Computed values

α-cristobalite SiO2(101) with 4.9 single silanols per nm², reaction O-SnBr3* + NH3 → O-SnBr2(NH2)* + HBr (co-reactant's ligand exchange; following O-H* + SnBr4 → O-SnBr3* + HBr; the grafted Sn is bonded to one O of the surface), 1.63 nm² cell by RPBE//r²SCAN+rVV10 (remark: r2SCAN+rVV10 missed its lab check on barriers) -> activation barrier (from the adsorbed state) 1.36 eV, transition-state energy (relative to the separated reactants) 0.74 eV, reverse barrier (from the adsorbed products) 0.06 eV, overall barrier (largest rise from any state to a later one, desorption included) 1.36 eV
H/Ge(111) at a coverage of one H on every top-layer Ge atom, etch step (*Ge)SiH2F + HF(g) → *GeH + SiH2F2(g) (HF breaking the last Si-Ge back bond), lateral cell size: 1.25 nm² by HSE06-D3(BJ)//r²SCAN+rVV10 with a ωB97M-V cluster correction (remark: r2SCAN+rVV10 missed its lab check on barriers) -> activation barrier (from the adsorbed state) 1.53 eV, transition-state energy (relative to the separated reactants) 1.26 eV, reverse barrier (from the adsorbed products) 2.54 eV
H/Si(110) at a coverage of one H on every top-layer Si atom, etch step (*Si)(*SiH)2Si• + SF4(g) → (*Si)(*SiH)2SiF + SF3(g) (the dangling bond taking F from SF4), lateral cell size: 1.25 nm² by HSE06-D3(BJ)//r²SCAN+rVV10 (remark: this method missed its lab check on barriers; semilocal DFT tends to lower or remove radicals' barriers) -> activation barrier (from the adsorbed state) 0.48 eV, transition-state energy (relative to the separated reactants) 0.16 eV, overall barrier (largest rise from any state to a later one, desorption included) 0.48 eV
H/Ge(001)-(2×1), H-covered everywhere but the reaction site, reaction SiCl4(g) → SiCl3* + Cl* (dissociative adsorption; SiCl3 goes to the Ge atom and Cl to the Sn atom) at neighbouring atoms of two dimers in one row (bare Ge and bare Sn), 2.56 nm² simulation cell by rev-vdW-DF2//r²SCAN+rVV10 (remark: r2SCAN+rVV10 missed its lab check on barriers; a lower path may exist) -> activation barrier (from the adsorbed state) 0.54 eV, transition-state energy (relative to the separated reactants) 0.14 eV, reverse barrier (from an intermediate) 1.56 eV, overall barrier (largest rise from any state to a later one) 0.54 eV
bare InP (110) surface, reaction H2S(g) → SH* + H* (dissociative adsorption; SH goes to the In atom and H to the P atom) at two top atoms that face each other across a trough (bare In and bare P), computational cell spanning 1.47 nm^2 by rev-vdW-DF2//r²SCAN+rVV10 (remark: r2SCAN+rVV10 missed its lab check on barriers) -> activation barrier (from the adsorbed state) 0.19 eV, transition-state energy (relative to the separated reactants) -0.63 eV, reverse barrier 0.22 eV
hydroxylated α-Al2O3(0001), with 15.3 bridging OH per nm², reaction O-H* + SiF4 → O-SiF3* + HF (first ligand exchange), 1.37 nm² cell by RPBE//r²SCAN+rVV10 (remark: r2SCAN+rVV10 missed its lab check on barriers; a lower path may exist) -> activation barrier (largest rise from a minimum to a saddle) 0.39 eV, transition-state energy (relative to the separated reactants) 0.72 eV, reverse barrier (largest rise from a minimum to a saddle) 0.54 eV, overall barrier (largest rise from any state to a later one, desorption included) 0.72 eV
glassy HfOF₂, ligand transfer F* + SiCl2(CH3)2 → Cl* + SiFCl(CH3)2, which hands Cl to a top Hf atom (originally bonded to 6 F), in-plane supercell area: 1.39 nm2 by ωB97M-V//r²SCAN+rVV10 (remark: r2SCAN+rVV10 missed its lab check on barriers; one site of one small amorphous model; the barrier may be largely the molecule's release from another site) -> activation barrier (from the adsorbed state) 0.99 eV, transition-state energy (relative to the separated reactants) 0.09 eV, reverse barrier (from the adsorbed products) 0.88 eV
otherwise H-covered Al0.5Ga0.5N(0001), reaction NH2* + H* → NH3(g) (recombinative desorption) at two neighbouring top atoms (Ga-NH2 and Ga-H), H on three top atoms in four, 1.02 nm² cell by rev-vdW-DF2//r²SCAN+rVV10 (remark: r2SCAN+rVV10 missed its lab check on barriers; one random arrangement of the alloy; the surface rearranged as it relaxed) -> activation barrier (from the start of the path) 1.70 eV, reverse barrier (from the adsorbed products) 0.51 eV, overall barrier (largest rise from any state to a later one, desorption included) 3.04 eV
β-Si3N4(0001) with 6.0 NH2 and 6.0 NH per nm², reaction N-SiH2(NHtBu)* + N → N-SiH(NHtBu)* + NH (hydrogen abstraction by a radical; following N-H* + SiH2(NHtBu)2 → N-SiH2(NHtBu)* + tBuNH2; the grafted Si is bonded to one NH of the surface), 1.50 nm² cell by HSE06-D3(BJ)//r²SCAN+rVV10 (remark: not checked against measurements) -> activation barrier (from the adsorbed state) 0.47 eV, transition-state energy (relative to the separated reactants) 0.35 eV, reverse barrier (from the adsorbed products) 0.30 eV, overall barrier (largest rise from any state to a later one, desorption included) 0.47 eV
hydroxylated anatase TiO₂(001) (4.7 terminal OH nm⁻²), reaction OH* + H2O2 → OOH* + H2O (surface group's replacement), 1.28 nm² simulation cell by HSE06-D3(BJ)//r²SCAN+rVV10 (remark: not checked against measurements; a higher saddle may lie on the way) -> activation barrier (from the adsorbed state) 0.91 eV, transition-state energy (relative to the separated reactants) 0.08 eV, reverse barrier (from the adsorbed products) 0.51 eV, overall barrier (largest rise from any state to a later one, desorption included) 0.94 eV
hydroxylated m-ZrO₂(001) surface with 7.5 nm⁻² of bridging OH, reaction O-AlMe(OiPr)* + H2O → O-Al(OH)(OiPr)* + CH4 (co-reactant's ligand exchange; following O-H* + AlMe2(OiPr) → O-AlMe(OiPr)* + CH4; the grafted Al is bonded to two O and one OH of the surface), computational cell spanning 1.07 nm^2 by RPBE//r²SCAN+rVV10 (remark: r2SCAN+rVV10 missed its lab check on barriers) -> activation barrier (from the adsorbed state) 0.87 eV, transition-state energy (relative to the separated reactants) 0.61 eV, reverse barrier (from the adsorbed products) 1.27 eV
otherwise clean AlN(10-10), reaction SiH3* → SiH2* + H* (decomposition of an adsorbed fragment; the group's H moves to a surface Al atom that is three or more bonds from its site, and its Si atom bonds to a surface N atom that is two bonds from its site) at two bonded surface atoms (Al-H and N-SiH3), 1.23 nm² cell by HSE06-D3(BJ)//r²SCAN+rVV10 (remark: r2SCAN+rVV10 missed its lab check on barriers) -> activation barrier 1.28 eV, reverse barrier 0.35 eV
NH₂/OH/NH-terminated a-Si₂N₂O (1.7, 3.4 and 3.4 groups/nm², respectively), etch step (*NH)(*O)SiF2 + H2O(g) → (*NH)SiF2(OH) + *OH (H2O breaking the Si-O back bond; once the site has reacted with 1 HF), at the Si coordinated before reaction to two F (1.58, 1.60 Å), one O (1.62 Å) and one N (1.68 Å), the 1.62 Å bond breaking, 1.18 nm² cell by RPBE//r²SCAN+rVV10 (remark: r2SCAN+rVV10 missed its lab check on barriers; a higher saddle may lie on the way; its edge-sharing tetrahedra may be unusually reactive; one patch of a glass that a learned potential made; one site of one small amorphous model; the surface is metastable, as it has a lower form) -> activation barrier (from the adsorbed state) 1.99 eV
clean GaAs(111)A-2×2, reaction PH3(g) → PH2* + H* (dissociative adsorption; PH2 goes to the Ga atom and H to the As atom) at two bonded surface atoms (bare Ga and bare As), 1.66 nm² cell by ωB97M-V//r²SCAN+rVV10 (remark: r2SCAN+rVV10 missed its lab check on barriers) -> activation barrier (from the adsorbed state) 1.51 eV, transition-state energy (relative to the separated reactants) 1.04 eV, reverse barrier 1.32 eV
otherwise bare InN(101̄0), reaction Al(CH3)3(g) + NH2* → NH(Al(CH3)2)* + CH4(g) (exchange with a surface group; the two bonds swap partners) at a surface In atom, with an H-terminated N neighbour, 1.61 nm² supercell by r²SCAN+rVV10 (remark: not checked against measurements; the surface rearranged as it relaxed) -> activation barrier (from the adsorbed state) 1.55 eV, transition-state energy (relative to the separated reactants) -1.26 eV, reverse barrier (from the adsorbed products) 1.59 eV
glassy HfF₄, ligand transfer F* + SiCl(CH3)3 → Cl* + SiF(CH3)3, which hands Cl to a top Hf atom (originally bonded to 6 F), in-plane supercell area: 1.39 nm2 by RPBE//r²SCAN+rVV10 (remark: r2SCAN+rVV10 missed its lab check on barriers; one site of one small amorphous model) -> activation barrier (from the adsorbed state) 0.77 eV, transition-state energy (relative to the separated reactants) 0.84 eV, reverse barrier (from the adsorbed products) 0.71 eV, overall barrier (largest rise from any state to a later one, desorption included) 0.84 eV